Ga4AlN5 (R3m) was studied in optB88-vdW (remark: doubtful: it includes the strain energy of another functional's geometry), where its formation energy from the elements equals -0.8 eV per atom.
KNaTiF6 (P312, #149) (under biaxial strain of +1% in the (10-10) plane) was studied in GGA-PBEsol, where its static k value equals 6.
CsNaZrF6 (P312, #149) was studied in BEEF-vdW, where its formation energy from the elements equals -3.5 eV per atom.
InGeSb (Cm) was studied in optB88-vdW, where its calculated E_gap equals 0.0 eV.
magnesium orthostannate (Cmc21, #36) (under 5 GPa) was studied in GGA-PBEsol, where its softest optical mode frequency at q = 0 (negative if unstable) equals -33.21 cm-1, its average ε∞ equals 3.847 and its directionally averaged long-wavelength refractive index equals 1.961.
WVSiN (Pmm2) was studied in optB88-vdW, where its density of states within about 0.2 eV of the Fermi energy equals 0.569 states/eV per atom and its average vF equals 2.656 10⁵ m/s.
CuZnCl3 (Cmc21, #36) was studied in DFT-LDA, where its calculated min. direct gap equals 1.053 eV.
ordered Ba0.75Sr0.25O (Pm-3m, #221) (+1.5% [110]/[001] shear strain) was studied in CHGNet 0.3.0 (machine-learned potential), where its total energy per atom referenced to zero strain equals 0.405 meV/atom and its shearing stress (τ) equals 0.406 GPa.
Pt2CoAl3 (P4/mmm) (+1.5% uniaxial strain along [110]) was studied in GGA-PBEsol, where its softest optical mode frequency at q = 0 (negative if unstable) equals 50.75 cm-1.
Within AM05, TaMoPt2 (Cmmm) is found to have a density of states within about 0.2 eV of the Fermi energy of 0.738 states/eV per atom and an average vF of 3.840 10⁵ m/s.
Pt3Al (P-6m2) (on the lattice of Au3Al) was studied in HSE06 hybrid DFT, where its density of states within about 0.2 eV of the Fermi energy equals 0.397 states/eV per atom.
Within DD-r²SCANH, B4Sb3As (P-43m, #215) is found to have a calculated E_gap of 1.3 eV.
Within DFT-LDA, YScIn2N4 (C2/m, #12) is found to have a V/N of 12 Å3/atom.
BaO (P63mc) was studied in DD-RSH-CAM, where its calculated min. direct gap equals 5.162 eV. As measured, BaO (NaCl type, Fm-3m) has a smallest direct gap of 3.98 eV (single crystal, 2 K, direct gap at X point).
Within HSE06 hybrid DFT, Cs2NaGaCl6 (Fm-3m, #225) (remark: doubtful: it includes the strain energy of another functional's geometry) is found to have a formation energy from the elements of -1.7 eV per atom.
Within HISS, Heusler ZrRu2Sn (under biaxial strain of +1% in the (001) plane) (remark: doubtful) is found to have a calculated min. direct gap of 0.778 eV.